{"compound": "YSc4N5", "space_group": "#139", "method": "r²SCAN", "remark": "doubtful", "lowest zone-centre optic mode frequency (negative when imaginary) [cm^-1]": 113.9}
{"compound": "GeSb2Se2Te2", "system": "sheet, +1.5% uniaxial strain along a shortest lattice vector", "method": "LDA", "lowest zone-centre optic mode frequency (negative when imaginary) [cm^-1]": 36.70}
{"compound": "3C-SiC", "space_group": "F-43m", "system": "-1% biaxial strain in the (111) plane", "method": "Tersoff (force field)", "lowest zone-centre optic mode frequency (negative when imaginary) [cm^-1]": 997.4}
{"compound": "CuGaAl", "space_group": "#216", "method": "PBE", "lowest zone-centre optic mode frequency (negative when imaginary) [cm^-1]": 179.7}